DFT results

When gaseous SnH2Br (name: bromodihydridotin) is calculated with binary-encounter-Bethe (BEB) theory on Hartree-Fock orbitals with an ωB97M-V threshold (remark: not checked against measurements), the ⟨σ_ion v⟩ for Maxwellian electrons at kT_e = 2 eV is 4.3e-16 m³/s, the ⟨σ_ion v⟩ for Maxwellian electrons at kT_e = 3 eV is 3.1e-15 m³/s, the ⟨σ_ion v⟩ for Maxwellian electrons at kT_e = 5 eV is 1.8e-14 m³/s and the ⟨σ_ion v⟩ for Maxwellian electrons at kT_e = 10 eV is 7.9e-14 m³/s.

We ran binary-encounter-Bethe (BEB) theory on Hartree-Fock orbitals with an ωB97M-V threshold on gaseous SiBr2I2 (name: dibromodiiodosilane) (remark: not checked against measurements) and found that its ⟨σ_ion v⟩ for Maxwellian electrons at kT_e = 2 eV is 7e-16 m³/s, its ⟨σ_ion v⟩ for Maxwellian electrons at kT_e = 3 eV is 5.7e-15 m³/s, its ⟨σ_ion v⟩ for Maxwellian electrons at kT_e = 5 eV is 3.5e-14 m³/s and its ⟨σ_ion v⟩ for Maxwellian electrons at kT_e = 10 eV is 1.7e-13 m³/s.

We ran binary-encounter-Bethe (BEB) theory on Hartree-Fock orbitals with an ωB97M-V threshold on gaseous P(tBu) (name: (tert-butyl)phosphorus) (remark: not checked against measurements) and found that its ⟨σ_ion v⟩ for Maxwellian electrons at kT_e = 2 eV is 5.7e-16 m³/s, its ⟨σ_ion v⟩ for Maxwellian electrons at kT_e = 3 eV is 3.8e-15 m³/s, its ⟨σ_ion v⟩ for Maxwellian electrons at kT_e = 5 eV is 2.2e-14 m³/s and its ⟨σ_ion v⟩ for Maxwellian electrons at kT_e = 10 eV is 1.1e-13 m³/s.

We ran binary-encounter-Bethe (BEB) theory on Hartree-Fock orbitals with an ωB97M-V threshold on gaseous ZrH2Cl (name: chlorodihydridozirconium) (remark: not checked against measurements; Hartree-Fock's electronic state may differ from DFT's; a structure keeps a stray imaginary mode) and found that its ⟨σ_ion v⟩ for Maxwellian electrons at kT_e = 2 eV is 4.1e-16 m³/s, its ⟨σ_ion v⟩ for Maxwellian electrons at kT_e = 3 eV is 2.8e-15 m³/s, its ⟨σ_ion v⟩ for Maxwellian electrons at kT_e = 5 eV is 1.6e-14 m³/s and its ⟨σ_ion v⟩ for Maxwellian electrons at kT_e = 10 eV is 7.3e-14 m³/s.

We ran binary-encounter-Bethe (BEB) theory on Hartree-Fock orbitals with an ωB97M-V threshold on gaseous InMe2(OPh) (name: dimethyl(phenoxo)indium) (remark: not checked against measurements) and found that its ⟨σ_ion v⟩ for Maxwellian electrons at kT_e = 2 eV is 1e-15 m³/s, its ⟨σ_ion v⟩ for Maxwellian electrons at kT_e = 3 eV is 6.3e-15 m³/s, its ⟨σ_ion v⟩ for Maxwellian electrons at kT_e = 5 eV is 3.5e-14 m³/s and its ⟨σ_ion v⟩ for Maxwellian electrons at kT_e = 10 eV is 1.7e-13 m³/s.

We ran binary-encounter-Bethe (BEB) theory on Hartree-Fock orbitals with an ωB97M-V threshold on gaseous Si(NHtBu) (name: (tert-butylamido)silicon) (remark: not checked against measurements) and found that its ⟨σ_ion v⟩ for Maxwellian electrons at kT_e = 2 eV is 1.5e-15 m³/s, its ⟨σ_ion v⟩ for Maxwellian electrons at kT_e = 3 eV is 7e-15 m³/s, its ⟨σ_ion v⟩ for Maxwellian electrons at kT_e = 5 eV is 3.1e-14 m³/s and its ⟨σ_ion v⟩ for Maxwellian electrons at kT_e = 10 eV is 1.3e-13 m³/s.

We ran binary-encounter-Bethe (BEB) theory on Hartree-Fock orbitals with an ωB97M-V threshold on gaseous PbMe4 (name: tetramethyllead) (remark: not checked against measurements; too low, as an outer core shell is left out) and found that its ⟨σ_ion v⟩ for Maxwellian electrons at kT_e = 2 eV is 7.8e-16 m³/s, its ⟨σ_ion v⟩ for Maxwellian electrons at kT_e = 3 eV is 5.1e-15 m³/s, its ⟨σ_ion v⟩ for Maxwellian electrons at kT_e = 5 eV is 2.8e-14 m³/s and its ⟨σ_ion v⟩ for Maxwellian electrons at kT_e = 10 eV is 1.3e-13 m³/s.

We ran binary-encounter-Bethe (BEB) theory on Hartree-Fock orbitals with an ωB97M-V threshold on gaseous GaH2(NH3) (name: amminedihydridogallium) (remark: not checked against measurements) and found that its ⟨σ_ion v⟩ for Maxwellian electrons at kT_e = 2 eV is 1e-15 m³/s, its ⟨σ_ion v⟩ for Maxwellian electrons at kT_e = 3 eV is 4.5e-15 m³/s, its ⟨σ_ion v⟩ for Maxwellian electrons at kT_e = 5 eV is 1.8e-14 m³/s and its ⟨σ_ion v⟩ for Maxwellian electrons at kT_e = 10 eV is 6.8e-14 m³/s.

We ran binary-encounter-Bethe (BEB) theory on Hartree-Fock orbitals with an ωB97M-V threshold on gaseous HfCp2Me (name: bis(cyclopentadienyl)(methyl)hafnium) (remark: not checked against measurements; Hartree-Fock's electronic state may differ from DFT's) and found that its ⟨σ_ion v⟩ for Maxwellian electrons at kT_e = 2 eV is 2.5e-15 m³/s, its ⟨σ_ion v⟩ for Maxwellian electrons at kT_e = 3 eV is 1.2e-14 m³/s, its ⟨σ_ion v⟩ for Maxwellian electrons at kT_e = 5 eV is 5.5e-14 m³/s and its ⟨σ_ion v⟩ for Maxwellian electrons at kT_e = 10 eV is 2.3e-13 m³/s.

When gaseous Cu(CO)3 (name: tricarbonylcopper) is calculated with binary-encounter-Bethe (BEB) theory on Hartree-Fock orbitals with an ωB97M-V threshold (remark: not checked against measurements; Hartree-Fock's electronic state may differ from DFT's), the ⟨σ_ion v⟩ for Maxwellian electrons at kT_e = 2 eV is 1e-15 m³/s, the ⟨σ_ion v⟩ for Maxwellian electrons at kT_e = 3 eV is 3.9e-15 m³/s, the ⟨σ_ion v⟩ for Maxwellian electrons at kT_e = 5 eV is 1.5e-14 m³/s and the ⟨σ_ion v⟩ for Maxwellian electrons at kT_e = 10 eV is 6.3e-14 m³/s.

We ran binary-encounter-Bethe (BEB) theory on Hartree-Fock orbitals with an ωB97M-V threshold on gaseous CHF2Cl (name: chlorodifluoromethane) (remark: not checked against measurements) and found that its ⟨σ_ion v⟩ for Maxwellian electrons at kT_e = 2 eV is 4.5e-17 m³/s, its ⟨σ_ion v⟩ for Maxwellian electrons at kT_e = 3 eV is 5.5e-16 m³/s, its ⟨σ_ion v⟩ for Maxwellian electrons at kT_e = 5 eV is 4.9e-15 m³/s and its ⟨σ_ion v⟩ for Maxwellian electrons at kT_e = 10 eV is 3.3e-14 m³/s.

We ran binary-encounter-Bethe (BEB) theory on Hartree-Fock orbitals with an ωB97M-V threshold on gaseous MnO (name: manganese monoxide) (remark: not checked against measurements; its ionization threshold is unsure; Hartree-Fock's electronic state may differ from DFT's) and found that its ⟨σ_ion v⟩ for Maxwellian electrons at kT_e = 2 eV is 2.5e-16 m³/s, its ⟨σ_ion v⟩ for Maxwellian electrons at kT_e = 3 eV is 1.5e-15 m³/s, its ⟨σ_ion v⟩ for Maxwellian electrons at kT_e = 5 eV is 7.9e-15 m³/s and its ⟨σ_ion v⟩ for Maxwellian electrons at kT_e = 10 eV is 3.5e-14 m³/s.

When gaseous PHEt (name: ethylhydridophosphorus) is calculated with binary-encounter-Bethe (BEB) theory on Hartree-Fock orbitals with an ωB97M-V threshold (remark: not checked against measurements), the ⟨σ_ion v⟩ for Maxwellian electrons at kT_e = 2 eV is 3.7e-16 m³/s, the ⟨σ_ion v⟩ for Maxwellian electrons at kT_e = 3 eV is 2.6e-15 m³/s, the ⟨σ_ion v⟩ for Maxwellian electrons at kT_e = 5 eV is 1.5e-14 m³/s and the ⟨σ_ion v⟩ for Maxwellian electrons at kT_e = 10 eV is 7.2e-14 m³/s.

When gaseous GeMe2(tBu) (name: (tert-butyl)dimethylgermanium) is calculated with binary-encounter-Bethe (BEB) theory on Hartree-Fock orbitals with an ωB97M-V threshold (remark: not checked against measurements), the ⟨σ_ion v⟩ for Maxwellian electrons at kT_e = 2 eV is 8.8e-16 m³/s, the ⟨σ_ion v⟩ for Maxwellian electrons at kT_e = 3 eV is 5.2e-15 m³/s, the ⟨σ_ion v⟩ for Maxwellian electrons at kT_e = 5 eV is 2.9e-14 m³/s and the ⟨σ_ion v⟩ for Maxwellian electrons at kT_e = 10 eV is 1.4e-13 m³/s.

We ran binary-encounter-Bethe (BEB) theory on Hartree-Fock orbitals with an ωB97M-V threshold on gaseous ReO2(NMe2) (name: (dimethylamido)dioxorhenium) (remark: not checked against measurements; Hartree-Fock's electronic state may differ from DFT's) and found that its ⟨σ_ion v⟩ for Maxwellian electrons at kT_e = 2 eV is 3.4e-16 m³/s, its ⟨σ_ion v⟩ for Maxwellian electrons at kT_e = 3 eV is 2.4e-15 m³/s, its ⟨σ_ion v⟩ for Maxwellian electrons at kT_e = 5 eV is 1.6e-14 m³/s and its ⟨σ_ion v⟩ for Maxwellian electrons at kT_e = 10 eV is 8.5e-14 m³/s.

When gaseous Hf(MeCp)Me(OMe) (name: methoxo(methyl)(methylcyclopentadienyl)hafnium) is calculated with binary-encounter-Bethe (BEB) theory on Hartree-Fock orbitals with an ωB97M-V threshold (remark: not checked against measurements; Hartree-Fock's electronic state may differ from DFT's), the ⟨σ_ion v⟩ for Maxwellian electrons at kT_e = 2 eV is 1.9e-15 m³/s, the ⟨σ_ion v⟩ for Maxwellian electrons at kT_e = 3 eV is 9.2e-15 m³/s, the ⟨σ_ion v⟩ for Maxwellian electrons at kT_e = 5 eV is 4.4e-14 m³/s and the ⟨σ_ion v⟩ for Maxwellian electrons at kT_e = 10 eV is 1.9e-13 m³/s.

When gaseous MoBr (name: molybdenum monobromide) is calculated with binary-encounter-Bethe (BEB) theory on Hartree-Fock orbitals with an ωB97M-V threshold (remark: not checked against measurements; its ionization threshold is unsure; Hartree-Fock's electronic state may differ from DFT's), the ⟨σ_ion v⟩ for Maxwellian electrons at kT_e = 2 eV is 7.2e-16 m³/s, the ⟨σ_ion v⟩ for Maxwellian electrons at kT_e = 3 eV is 4.6e-15 m³/s, the ⟨σ_ion v⟩ for Maxwellian electrons at kT_e = 5 eV is 2.3e-14 m³/s and the ⟨σ_ion v⟩ for Maxwellian electrons at kT_e = 10 eV is 9.6e-14 m³/s.

When gaseous Ga(acac) (name: (acetylacetonato)gallium) is calculated with binary-encounter-Bethe (BEB) theory on Hartree-Fock orbitals with an ωB97M-V threshold (remark: not checked against measurements), the ⟨σ_ion v⟩ for Maxwellian electrons at kT_e = 2 eV is 5.4e-16 m³/s, the ⟨σ_ion v⟩ for Maxwellian electrons at kT_e = 3 eV is 3.6e-15 m³/s, the ⟨σ_ion v⟩ for Maxwellian electrons at kT_e = 5 eV is 2.1e-14 m³/s and the ⟨σ_ion v⟩ for Maxwellian electrons at kT_e = 10 eV is 1.1e-13 m³/s.

When gaseous GaCl(NEtMe) (name: chloro(ethylmethylamido)gallium) is calculated with binary-encounter-Bethe (BEB) theory on Hartree-Fock orbitals with an ωB97M-V threshold (remark: not checked against measurements), the ⟨σ_ion v⟩ for Maxwellian electrons at kT_e = 2 eV is 4.6e-16 m³/s, the ⟨σ_ion v⟩ for Maxwellian electrons at kT_e = 3 eV is 3.4e-15 m³/s, the ⟨σ_ion v⟩ for Maxwellian electrons at kT_e = 5 eV is 2.1e-14 m³/s and the ⟨σ_ion v⟩ for Maxwellian electrons at kT_e = 10 eV is 1.1e-13 m³/s.

When gaseous SiCl(OH)3 (name: chlorotrihydroxysilane) is calculated with binary-encounter-Bethe (BEB) theory on Hartree-Fock orbitals with an ωB97M-V threshold (remark: not checked against measurements), the ⟨σ_ion v⟩ for Maxwellian electrons at kT_e = 2 eV is 1e-16 m³/s, the ⟨σ_ion v⟩ for Maxwellian electrons at kT_e = 3 eV is 1.1e-15 m³/s, the ⟨σ_ion v⟩ for Maxwellian electrons at kT_e = 5 eV is 9.3e-15 m³/s and the ⟨σ_ion v⟩ for Maxwellian electrons at kT_e = 10 eV is 5.8e-14 m³/s.

When gaseous TeEtF (name: ethylfluorotellurium) is calculated with binary-encounter-Bethe (BEB) theory on Hartree-Fock orbitals with an ωB97M-V threshold (remark: not checked against measurements), the ⟨σ_ion v⟩ for Maxwellian electrons at kT_e = 2 eV is 5.6e-16 m³/s, the ⟨σ_ion v⟩ for Maxwellian electrons at kT_e = 3 eV is 3.4e-15 m³/s, the ⟨σ_ion v⟩ for Maxwellian electrons at kT_e = 5 eV is 1.8e-14 m³/s and the ⟨σ_ion v⟩ for Maxwellian electrons at kT_e = 10 eV is 8.1e-14 m³/s.

We ran binary-encounter-Bethe (BEB) theory on Hartree-Fock orbitals with an ωB97M-V threshold on gaseous BMe(AsH3) (name: (arsine)(methyl)boron) (remark: not checked against measurements; a ground state's spin is unsure) and found that its ⟨σ_ion v⟩ for Maxwellian electrons at kT_e = 2 eV is 7.3e-16 m³/s, its ⟨σ_ion v⟩ for Maxwellian electrons at kT_e = 3 eV is 4.2e-15 m³/s, its ⟨σ_ion v⟩ for Maxwellian electrons at kT_e = 5 eV is 2.1e-14 m³/s and its ⟨σ_ion v⟩ for Maxwellian electrons at kT_e = 10 eV is 9.1e-14 m³/s.

We ran binary-encounter-Bethe (BEB) theory on Hartree-Fock orbitals with an ωB97M-V threshold on gaseous As(NH2)2 (name: diamidoarsenic) (remark: not checked against measurements) and found that its ⟨σ_ion v⟩ for Maxwellian electrons at kT_e = 2 eV is 7e-16 m³/s, its ⟨σ_ion v⟩ for Maxwellian electrons at kT_e = 3 eV is 3.6e-15 m³/s, its ⟨σ_ion v⟩ for Maxwellian electrons at kT_e = 5 eV is 1.7e-14 m³/s and its ⟨σ_ion v⟩ for Maxwellian electrons at kT_e = 10 eV is 7.3e-14 m³/s.

We ran binary-encounter-Bethe (BEB) theory on Hartree-Fock orbitals with an ωB97M-V threshold on gaseous Zn(tBu)2 (name: bis(tert-butyl)zinc) (remark: not checked against measurements) and found that its ⟨σ_ion v⟩ for Maxwellian electrons at kT_e = 2 eV is 7.4e-16 m³/s, its ⟨σ_ion v⟩ for Maxwellian electrons at kT_e = 3 eV is 5.1e-15 m³/s, its ⟨σ_ion v⟩ for Maxwellian electrons at kT_e = 5 eV is 3.2e-14 m³/s and its ⟨σ_ion v⟩ for Maxwellian electrons at kT_e = 10 eV is 1.6e-13 m³/s.